First-principles data

| Compound | Space group | Method | Remark | Energy of mixing from CsPbBr3 and CsPbCl3 in the Pm-3m structure [meV/atom] |
|---|---|---|---|---|
| CsPbBr2Cl | P4/mmm, no. 123 | MACE-MPA-0 (machine-learned potential) | doubtful: the cell and its end members may not have kept one structure | 0.149 |
| CsPbBrCl2 | P4/mmm | PET-OMat-S+D3(BJ) (machine-learned potential) | doubtful: the cell and its end members may not have kept one structure | 1.828 |
| ordered CsPbBr1.5Cl1.5 | Fmmm, no. 69 | r²SCAN+D3(BJ) | doubtful: it includes the strain energy of another functional's geometry | 2.310 |
| ordered CsPbBr2.5Cl0.5 | I4/mmm, no. 139 | MACE-MPA-0+D3(BJ) (machine-learned potential) | doubtful: the cell and its end members may not have kept one structure | 0.572 |